Calculated properties

La2Rh3Sb2 [I2_13]
functional: r²SCAN
electrons per atom (filled shells, La 5d): 2.0
band centre from the Fermi level (filled shells, La 5d): -2.56 eV
electrons per atom (filled shells, La 4f): 0.2
band centre from the Fermi level (filled shells, La 4f): -1.89 eV
electrons per atom (filled shells, Rh 4d): 8.4
band centre from the Fermi level (filled shells, Rh 4d): -2.37 eV

Ba2Sc2(B2O5)(BO3)2 [C2/c]
functional: r²SCAN
electrons per atom (filled shells, O 2p): 5.0
band centre from the valence band top (filled shells, O 2p): -2.80 eV

Sc2CoPd [Fm-3m]
functional: r²SCAN
electrons per atom (filled shells, Sc 3d): 1.9
band centre from the Fermi level (filled shells, Sc 3d): -2.17 eV
electrons per atom (filled shells, Co 3d): 7.8
band centre from the Fermi level (filled shells, Co 3d): -2.13 eV
electrons per atom (filled shells, Pd 4d): 9.2
band centre from the Fermi level (filled shells, Pd 4d): -4.00 eV

Nb3Mn3Ge2Si [P-62m]
functional: r²SCAN
electrons per atom (filled shells, Ge 4p): 3.1
band centre from the Fermi level (filled shells, Ge 4p): -3.70 eV
electrons per atom (filled shells, Si 3p): 3.2
band centre from the Fermi level (filled shells, Si 3p): -3.87 eV

MgV4Sb2(PO4)6 [C2]
functional: r2SCAN+U
electrons per atom (filled shells, P 3p): 1.0
band centre from the valence band top (filled shells, P 3p): -7.93 eV
electrons per atom (filled shells, O 2p): 5.0
band centre from the valence band top (filled shells, O 2p): -5.83 eV

MoNi9Sn2 [P4/mmm]
functional: r²SCAN
electrons per atom (filled shells, Sn 5p): 3.0
band centre from the Fermi level (filled shells, Sn 5p): -4.78 eV

ZnC4N4H2S6 [Pbcn]
functional: r2SCAN+rVV10
electrons per atom (filled shells, H 1s): 0.5
band centre from the valence band top (filled shells, H 1s): -8.81 eV
electrons per atom (filled shells, S 3p): 4.2
band centre from the valence band top (filled shells, S 3p): -2.89 eV

Ba2AuZn3In4 [P-4m2]
functional: r²SCAN
electrons per atom (filled shells, Ba 5p): 6.0
band centre from the Fermi level (filled shells, Ba 5p): -13.65 eV
electrons per atom (filled shells, Au 5d): 9.7
band centre from the Fermi level (filled shells, Au 5d): -4.60 eV
electrons per atom (filled shells, Zn 3d): 10
band centre from the Fermi level (filled shells, Zn 3d): -7.37 eV

Fr4Rb3F8 [C2/m]
functional: r²SCAN
electrons per atom (filled shells, Rb 4p): 6.0
band centre from the Fermi level (filled shells, Rb 4p): -8.16 eV
electrons per atom (filled shells, F 2p): 5.8
band centre from the Fermi level (filled shells, F 2p): -0.90 eV

KNa4CuO2Se [P4/mmm]
functional: r²SCAN
electrons per atom (filled shells, K 3p): 5.9
band centre from the valence band top (filled shells, K 3p): -13.18 eV
electrons per atom (filled shells, Cu 3d): 9.5
band centre from the valence band top (filled shells, Cu 3d): -1.50 eV
electrons per atom (filled shells, O 2p): 5.3
band centre from the valence band top (filled shells, O 2p): -2.45 eV

Sr3Ti2O6 [Immm]
functional: r2SCAN+U
electrons per atom (filled shells, Ti 3d): 2.2
band centre from the Fermi level (filled shells, Ti 3d): -4.71 eV
electrons per atom (filled shells, O 2p): 5.1
band centre from the Fermi level (filled shells, O 2p): -5.30 eV

Ce2NiF10·8H2O [P21/c]
functional: r2SCAN+U+rVV10
electrons per atom (filled shells, Ce 5d): 1.1
band centre from the valence band top (filled shells, Ce 5d): -4.20 eV
electrons per atom (filled shells, Ce 4f): 0.7
band centre from the valence band top (filled shells, Ce 4f): -3.11 eV
electrons per atom (filled shells, Ni 3d): 8.2
band centre from the valence band top (filled shells, Ni 3d): -1.55 eV

Nb2PTe2 [R-3m]
functional: r2SCAN+rVV10
electrons per atom (filled shells, Nb 4d): 4.4
band centre from the Fermi level (filled shells, Nb 4d): -3.38 eV
electrons per atom (filled shells, P 3p): 3.5
band centre from the Fermi level (filled shells, P 3p): -5.14 eV
electrons per atom (filled shells, Te 5s): 1.8
band centre from the Fermi level (filled shells, Te 5s): -11.53 eV

HfCoGa2 [I4mm]
functional: r²SCAN
electrons per atom (filled shells, Hf 5d): 3.1
band centre from the Fermi level (filled shells, Hf 5d): -2.68 eV
electrons per atom (filled shells, Co 3d): 8.0
band centre from the Fermi level (filled shells, Co 3d): -1.64 eV
electrons per atom (filled shells, Ga 4s): 1.0
band centre from the Fermi level (filled shells, Ga 4s): -7.08 eV

Pd3Ag2Au6 [C2/m]
functional: r²SCAN
electrons per atom (filled shells, Pd 4d): 9.5
band centre from the Fermi level (filled shells, Pd 4d): -2.15 eV
electrons per atom (filled shells, Ag 4d): 9.9
band centre from the Fermi level (filled shells, Ag 4d): -4.42 eV
electrons per atom (filled shells, Au 5d): 9.8
band centre from the Fermi level (filled shells, Au 5d): -4.16 eV

C4H2BrIN2 [Pnma]
functional: r2SCAN+rVV10
electrons per atom (filled shells, I 5p): 4.9
band centre from the valence band top (filled shells, I 5p): -1.41 eV
electrons per atom (filled shells, Br 4p): 5.0
band centre from the valence band top (filled shells, Br 4p): -2.51 eV